Computed values

Crystal & System & Method & Remark & Result \\
\hline
hydroxylated α-Al$_{2}$O$_{3}$(0001) with 15.3 bridging OH/nm² & reaction O-H* + O-SiH3* → (O)2SiH2* + H2 (later ligand exchange; following O-H* + SiH3(NiPr2) → O-SiH3* + HNiPr2; the grafted Si is bonded to one O of the surface), 1.37 nm² cell & r2SCAN+rVV10 & this method missed its lab check on barriers & forward activation energy 1.37 eV; energy barrier of the reverse surface reaction, from adsorbed products 1.70 eV \\
α-cristobalite SiO2(101) with 4.9 single silanols per nm² & etch step (*O)3Si(SH) + H2O(g) → (*O)3Si(OH) + H2S(g) (H2O replacing SH), 1.63 nm² cell & HSE06-D3(BJ)//r2SCAN+rVV10 with a ωB97M-V cluster correction & r2SCAN+rVV10 missed its lab check on barriers; a higher saddle may lie on the way & reaction barrier measured from the adsorbed initial state 1.45 eV; barrier height relative to the separated reactants 0.72 eV; backward activation energy E$_{a}$,b (adsorbed products as reference) 1.55 eV \\
Cl-terminated Si(110) & reaction GeH4(g) + Cl* → GeH3* + HCl(g) (exchange with a surface group; the two bonds swap partners) at a surface Si atom, 1.25 nm² cell & HSE06-D3(BJ)//r2SCAN+rVV10 & not checked against measurements; includes the strain of a crowded layer & activation energy with respect to the adsorbed reactant 3.46 eV; transition state energy with respect to the isolated reactants 3.25 eV; energy barrier of the reverse surface reaction, from adsorbed products 0.54 eV \\
amorphous HfO$_{2}$ surface with an OH density of 6.7 nm⁻² & reaction O-H* + Hf(OtBu)4 → O-Hf(OtBu)3* + tBuOH (Hf(OtBu)4 = tetrakis(tert-butoxo)hafnium) at a full inhibitor layer of trimethoxy(propyl)silane (bound by Si(nPr)(OMe)3 + H* → SiC5H13O2* + CH4O; 2.5 per nm²), 1.19 nm² cell & ωB97M-V//r2SCAN+rVV10 & not checked against measurements; crowded by its periodic images; from a constrained structure, not a true saddle; one patch of a glass that a learned potential made & energy barrier with respect to the adsorbed state 4.22 eV \\
Cl/Si(001)-(2×1) with one subsurface Ge atom under the active site & reaction SiCl2(g) + Cl* → SiCl3* (insertion in a surface bond) at a surface Si atom, 2.36 nm² cell & RPBE//r2SCAN+rVV10 & not checked against measurements & activation energy with respect to the adsorbed reactant 0.84 eV; transition state energy with respect to the isolated reactants 0.98 eV; reverse activation energy 1.29 eV; overall energy barrier (largest rise from any state to a later one) 0.98 eV \\
β-Si$_{3}$N$_{4}$(0001) with surface group densities of 6.0 nm⁻² for NH$_{2}$ and 6.0 nm⁻² for NH & etch step (*N)2(*NH)SiF + H2O(g) → (*N)2SiF(OH)···*NH2 (H2O adding across the Si-N back bond (to *NH); biaxially strained by +4%), 1.62 nm² cell & HSE06-D3(BJ)//r2SCAN+rVV10 with a CCSD(T) cluster correction & r2SCAN+rVV10 missed its lab check on barriers & reaction barrier measured from the adsorbed initial state 1.70 eV; barrier height relative to the separated reactants 1.31 eV; reverse activation energy 0.73 eV \\